Calculated properties

r2SCAN+rVV10 run on ScPt₃(110) (Pm-3m) on top of Gd₂O₃(110) (Ia-3) finished: d_min (film–substrate) = 2.00 Å, interfacial dipole = 1.83 eV
r2SCAN with HSE06 band edges run on VSb₂/ZnO(000-1) contact (remark: this method failed its lab check) finished: n-type Schottky barrier = -0.24 eV, p-type Schottky barrier = 2.74 eV
r2SCAN+rVV10 run on MoSi₂(001) (I4/mmm) on top of K₂PtCl₄(111) (P4/mmm) finished: d_min (film–substrate) = 2.17 Å, interfacial dipole = 0.58 eV
r2SCAN+rVV10 run on Bi(01-12) contact to 1L-MoSe₂ finished: energy per unit area to separate the interface into unrelaxed slabs = 0.355 J m⁻², interfacial spacing = 3.387 Å, contact work function = 4.095 eV, ΔE_vac on adding the sheet = 0.260 eV
r2SCAN+rVV10 run on Sb(01-12) contact to 1L-h-BN finished: energy per unit area to separate the interface into unrelaxed slabs = 0.283 J m⁻², interfacial spacing = 3.644 Å, contact work function = 4.276 eV, ΔE_vac on adding the sheet = -0.272 eV
r²SCAN run on GaLu on amorphous ZrO2 (remark: a learned potential made the glass) finished: work function Φ of the detached electrode = 3.272 eV, work per unit area to separate the interface without relaxation = 3.695 J m⁻²
r2SCAN+rVV10 run on Fm-3m VN(100) on I4mm Pb2ZrTiO6(110) [perovskite (100)] (remark: this method failed a lab check: work of separation) finished: work of separation = 2.42 J m⁻²
r²SCAN run on largely disordered AlLu in contact with amorphous ZrO₂, interfacial oxygen 4.5 nm⁻² (remark: a learned potential made the glass) finished: work function Φ of the detached electrode = 3.458 eV
r2SCAN+rVV10 with HSE06 band edges run on NbO₂(101) (I4₁/a) contacted by BaPd(010) (Cmcm) (remark: this method failed a lab check: a barrier's change between two metals on one substrate) finished: n-type Schottky barrier = 0.39 eV, p-type Schottky barrier = 1.13 eV
r2SCAN+rVV10 with HSE06 band edges run on InAs(100) (F-43m)/Sr₃As₄(110) (Fdd2) interface finished: band offset VBM(InAs) − VBM(Sr₃As₄) = 0.41 eV, band offset CBM(InAs) − CBM(Sr₃As₄) = -0.43 eV
r2SCAN+rVV10 with HSE06 band edges run on Ta(110) contact to 1L-ZrS₂ (remark: the sheet didn't stay whole; this method failed a lab check: a barrier's change between two contacts, against spectra) finished: n-type Schottky barrier = 0.629 eV, p-type Schottky barrier = 1.357 eV
r2SCAN+rVV10 with HSE06 band edges run on GaF₃(01-12) (R-3c) contacted by Mo(100) (Im-3m) (remark: this method failed a lab check: a barrier's change between two metals on one substrate) finished: n-type Schottky barrier = 1.75 eV, p-type Schottky barrier = 6.02 eV
r²SCAN run on NbSi₂/InGaAs₂(001) contact finished: interface energy E_int = 1.44 J m⁻²
r2SCAN+rVV10 run on Cr(110) on PbWO4(001) (scheelite structure) (remark: this method failed a lab check: a work of adhesion's change between two substrates) finished: work of separation = 1.50 J m⁻², W_adh (upper limit 2 × metal surface energy) = 1.50 J m⁻², angle of contact = 121 deg
r²SCAN run on Nb/3C-SiC(100) contact finished: interface energy E_int = 1.33 J m⁻²
r2SCAN with HSE06's opening run on amorphous SiO₂/largely crystalline HfO₂ with a layer of Sc-Nb oxide containing 75% Sc and 25% Nb (remark: a learned potential made the glass) finished: calculated slab Eg = 4.546 eV
r2SCAN with HSE06 band edges run on Nb5Si3 on Si(111), with segregated Mg (remark: this method failed its lab check) finished: n-type Schottky barrier = 0.31 eV, p-type Schottky barrier = 0.81 eV
r²SCAN run on Si substituting for Ga at the Au(001)/β-Ga₂O₃(100) interface, 0.71×10¹⁴/cm² (remark: the Fermi level reaches a band edge; an idealized interface; this method failed its lab check on Si and Ge) finished: ΔSBH for electrons (doped − undoped) = -0.18 eV
r2SCAN+rVV10 run on I-42d CuAlSe2(101) on I-42d AgGaS2(101) finished: work of separation = 1.28 J m⁻², closest approach of atoms across the junction = 2.26 Å, interfacial dipole = -0.19 eV
r2SCAN+rVV10 with HSE06 band edges run on P-1 In4Sn3O12(001) on P212121 BeO2H2(101) finished: band offset VBM(In₄Sn₃O₁₂) − VBM(BeO₂H₂) = 0.41 eV, band offset CBM(In₄Sn₃O₁₂) − CBM(BeO₂H₂) = -4.41 eV
r2SCAN+rVV10 with HSE06 band edges run on SrMg₂Bi₂(10-11) (P-3m1)/BN(0001) (P6₃/mmc) interface finished: band offset VBM(SrMg₂Bi₂) − VBM(BN) = 3.60 eV, band offset CBM(SrMg₂Bi₂) − CBM(BN) = -1.36 eV
HSE06 + spin-orbit coupling run on interface of ZnS₀.₀₆₂₅Se₀.₉₃₇₅ with MgS, coherently strained to (110)-oriented GaAs finished: band offset CBM(MgS) − CBM(ZnS₀.₀₆₂₅Se₀.₉₃₇₅) = 0.609 eV, band offset VBM(ZnS₀.₀₆₂₅Se₀.₉₃₇₅) − VBM(MgS) = 1.597 eV, calculated energy gap of ZnS₀.₀₆₂₅Se₀.₉₃₇₅ = 2.326 eV, calculated energy gap of MgS = 4.532 eV
r²SCAN run on crystalline Hf₃MoC₄ in contact with amorphous Al₂O₃ (remark: a learned potential made the glass) finished: work function Φ of the detached electrode = 3.466 eV, work per unit area to separate the interface without relaxation = 1.510 J m⁻²
r2SCAN+rVV10 run on GaSb(110) (F-43m) on top of ZnSnSb₂(110) (I-42d) finished: work of separation = 1.31 J m⁻², closest approach of atoms across the junction = 2.62 Å, interfacial dipole = -0.01 eV